Simulation summary

r2SCAN+rVV10 gives the band of the bend of OH bonded to Si (one mode per cell) at the reacting site before the step O-H* + HfCl4 → O-HfCl3* + HCl on dehydrated amorphous SiO₂ with strained, exposed Si and a free OH density of 1.4 nm⁻² (1.5 nm² supercell) (remark: such values missed their lab check in r2SCAN+rVV10; one small patch, and a learned potential made the glass) a ν̃_harm of 854 cm⁻¹.
PBEsol on HSE06 geometries predicts that W incorporated on the Hf sublattice paired with Al incorporated on the Zr sublattice in HfZrO₄ (hafnium zirconate) (space group Pc) (polar orthorhombic phase, Hf and Zr in alternate (001) planes, charge -2, spin 3/2, about C1 symmetry, nucleus: Zr with 7 O at 2.02 to 2.41 Å, 3.06 Å from the atom with the most spin) (remark: hardly checked against measurements for such a metal; the isotropic part lacks core polarization) has an anisotropic component (A∥ − A_iso)/2 of the ⁹¹Zr hyperfine tensor of -1.32 MHz.
r2SCAN ΔSCF on r2SCAN+rVV10 geometries predicts that a surface O atom (bonded to 3 Zr, and to Hf of the adsorbate; 0.7 Å below the adsorbate-free surface's top heavy atom) beside intact adsorbed HfCp2Cl2 on hydroxylated (-111) face of monoclinic-phase ZrO₂ bearing 4.5 bridging OH groups per square nanometer (adsorbate coverage of 0.75 per nm²) (remark: its lab check passed, but had no case like this; partly dissociated, with a bond stretched by over 18%; at best metastable, as a reacted form is lower; a bond of the surface opens) has an O 1s core ionization energy (relative to the vacuum level of the surface with no adsorbate, calibrated using one experimental peak) of 534.57 eV, a ΔEB(O 1s) relative to the substrate line of -0.09 eV, an O 1s CLS in the initial-state approximation, relative to the substrate peak of 0.05 eV and a screening component of the substrate-referenced oxygen 1s binding-energy shift of -0.14 eV.
r2SCAN predicts that the 13 O atoms (those within 4 Å of the defect) at an O vacancy (charge 0; the missing O was bonded to 1 In, 1 Ga and 2 Zn; nearest metals Ga at 1.3 Å, Zn at 1.8 Å, Zn at 1.9 Å, In at 2.4 Å and In at 3.3 Å) in a-In–Ga–Zn–O with cation ratio In:Ga:Zn = 2:3:1 (remark: not checked against measurements; a learned potential made the glass) has a mean O 1s binding energy shift in the initial-state approximation, relative to the same atoms without the defect of -0.17 eV.
r2SCAN predicts that an In atom (with a share of the trapped electrons; neighbours O at 2.07, 2.30 and 2.31 Å; nearest metal In at 2.80 Å; 1.41 Å from the defect) at an O vacancy with one H 3.0 Å away (charge -1; as H on metal; the missing O was bonded to 2 In and 1 Zn; the metals nearest to the vacant site are In at 1.4 Å, In at 2.4 Å, Zn at 2.6 Å, Ga at 3.1 Å and In at 3.7 Å) in low-density amorphous InGaZnO₄ (4.75 g/cm³) (remark: a learned potential made the glass; metals trap two of the electrons, and in HSE06 such forms are almost never as stable as charge +1) has a number of s electrons gained within the atom's sphere on introducing the defect of 0.20.
HSE06 predicts that W incorporated on the Hf sublattice paired with Si incorporated on the Hf sublattice in baddeleyite-type hafnium(IV) oxide (Q = 0, S = 1, ~C1) has a total spin-up minus spin-down population of the Hf atoms of 0.05 electrons, a total spin-up minus spin-down population of the O atoms of 0.41 electrons, a total spin-up minus spin-down population of the Si atoms of 0.01 electrons and a total spin-up minus spin-down population of the W atoms of 1.53 electrons.
r2SCAN gives an O atom (bonded to 2 In and 2 Zn; 2.97 Å from the defect) at an O vacancy with one H 2.6 Å away (charge +1; as H on metal; the missing O was bonded to 1 In and 3 Zn; the metals nearest to the vacant site are Zn at 2.4 Å, Zn at 2.6 Å, Zn at 2.7 Å, In at 2.9 Å and Zn at 3.1 Å) in indium zinc oxide (amorphous, 1 In per 5 Zn) (remark: not checked against measurements; a learned potential made the glass; includes a lasting rearrangement of the glass; without the cell's charged background, about 0.2 eV higher per unit of positive charge; with the core hole its sign may differ) an O 1s binding energy shift without final-state effects, relative to the O average in the defect-free film of 0.35 eV and an initial-state contribution to the O 1s binding energy shift, referenced to the same atom with no defect present of 0.23 eV.
DD-PBE0 on HSE06 geometries gives B on Ga's site next to P on N's site in wurtzite GaN (space group P63mc) (charge +1, spin 1/2, about Cs symmetry) (remark: this charge is never the stable one) a total spin-up minus spin-down population of the B atoms of 0.06 electrons, a total spin-up minus spin-down population of the Ga atoms of 0.05 electrons, a total spin-up minus spin-down population of the N atoms of 0.56 electrons and a total spin-up minus spin-down population of the P atoms of 0.34 electrons.
r2SCAN gives an In atom (bonded to 6 O; 3.82 Å from the defect) (the lower in shift of 2 such) at an O vacancy (charge 0; the missing O was bonded to 3 In; nearest metals In at 2.3 Å, In at 2.3 Å, In at 2.4 Å, In at 2.8 Å and In at 3.2 Å) in indium zinc oxide (amorphous, 5 In per 1 Zn) (remark: not checked against measurements; a learned potential made the glass; with the core hole its sign may differ) an In 1s binding energy shift without final-state effects, relative to the In average in the defect-free film of -0.10 eV and an initial-state contribution to the In 1s binding energy shift, referenced to the same atom with no defect present of -0.13 eV.
HSE06 on r2SCAN geometries predicts that a Zn atom (bonded to 4 O; 2.38 Å from the defect) at interstitial H (charge -1; as a hydroxyl; nearest metals Zn at 2.4 Å, Zn at 2.5 Å, Zn at 2.5 Å, Zn at 2.6 Å and Ga at 2.8 Å) in amorphous Ga-Zn oxide (Ga:Zn = 1:5) (remark: such values missed their lab check; a learned potential made the glass; metals trap two of the electrons, and in HSE06 such forms are almost never as stable as charge +1; includes a lasting rearrangement of the glass; the sign means little, as η is near 1) has a ⁶⁷Zn NQCC (C_Q) of -15.5 MHz.
r2SCAN+rVV10 predicts that a Cl atom (in Cl3H5HfN3Ti; bonded to Ti; one of 2 alike) of the adsorbed product of the step Hf-N-H* + TiCl4 → Hf-N-TiCl3* + HCl (earlier: HfCl4 binds at N-H and loses Cl as HCl, then NH3 replaces the grafted group's Cl with NH2, releasing HCl (three times)) on (0001) face of beta-Si₃N₄ bearing 6.0 NH₂ and 6.0 NH species per square nanometre (adsorbate coverage of 0.67 per nm²) (remark: the product may have lower forms) has an interatomic distance between bonded Cl and Ti atoms of 2.34 Å and a height z (z = 0 at the top heavy atom of the adsorbate-free surface) of 2.2 Å.
transition-state theory on rev-vdW-DF2//r2SCAN+rVV10 predicts that the reaction NH3(g) + C2H5* → NH2* + C2H6(g) (exchange with a surface group; the molecule's H atom bonds to the surface group's C atom, and the rest of the molecule stays on the surface) at a surface Al atom on AlN(11-20) slab, otherwise clean (a neighbouring N is H-terminated, 1.07 nm² supercell) (remark: not checked against measurements) has a log10 of the reaction rate per free site (s⁻¹) from the gas phase at 1 Torr and 1100 °C of 4.0, a log10 of the reaction rate per free site (s⁻¹) from the gas phase at 1 Torr and 1350 °C of 3.9, a log10 of the reaction rate per free site (s⁻¹) from the gas phase at 1 Torr and 1600 °C of 3.8, a decadic logarithm of the unimolecular rate constant (s⁻¹) for reaction of the adsorbed complex at 1100 °C of 8.9, a decadic logarithm of the unimolecular rate constant (s⁻¹) for reaction of the adsorbed complex at 1350 °C of 9.6 and a decadic logarithm of the unimolecular rate constant (s⁻¹) for reaction of the adsorbed complex at 1600 °C of 10.1.
HSE06 on r2SCAN geometries gives an O atom (bonded to 2 In and 1 Ga; 3.54 Å from the defect) at interstitial H (charge -1; as a hydroxyl; nearest metals Ga at 2.7 Å, Ga at 2.7 Å, In at 2.8 Å, In at 2.8 Å and Ga at 3.2 Å) in indium gallium oxide (amorphous, 3 In per 1 Ga) (remark: such values missed their lab check; a learned potential made the glass; metals trap two of the electrons, and in HSE06 such forms are almost never as stable as charge +1; includes a lasting rearrangement of the glass) a ¹⁷O quadrupolar coupling constant C_Q of 4.89 MHz.
binary-encounter-Bethe (BEB) theory on G0W0 levels//ωB97X-D3(BJ) predicts that gaseous RuF(CO)2 (name: dicarbonylfluororuthenium) (remark: not checked against measurements) has a σ_ion (total, electron impact, 70 eV) of 12.3 Å², a σ_ion (total, electron impact, 100 eV) of 12.6 Å², a σ_ion (total, electron impact, 200 eV) of 10.8 Å², a σ_ion (total, electron impact, 500 eV) of 6.82 Å² and a σ_ion (total, electron impact, 1000 eV) of 4.25 Å².
LAK on r2SCAN geometries gives an In atom (bonded to 6 O; 3.54 Å from the defect) at an O vacancy with one H 3.6 Å away (charge -1; as H on metal; the missing O was bonded to 2 In and 2 Zn; the metals nearest to the vacant site are In at 1.8 Å, In at 2.1 Å, Zn at 2.3 Å, Zn at 2.4 Å and In at 3.5 Å) in a-In–Ga–Zn–O with cation ratio In:Ga:Zn = 1:1:4 (remark: such values missed their lab check, which had only other elements; a learned potential made the glass; it may ionize in a larger cell; metals trap two of the electrons, and in HSE06 such forms are almost never as stable as charge +1; the sign means little, as η is near 1) a C_Q(¹¹⁵In) of -191 MHz.
r2SCAN+rVV10 gives Ba incorporated on the Ge sublattice in Ge₄SeS₃ (space group P-1) (atomically ordered alloy, substitution at the 2i Wyckoff site, 3 neighbouring S atoms, average site–S distance 2.44 Å) a dNN(Ba–S) at q = 0 of 3.01 Å and a displacement of Ba from the lattice site in charge state 0 of 0.50 Å.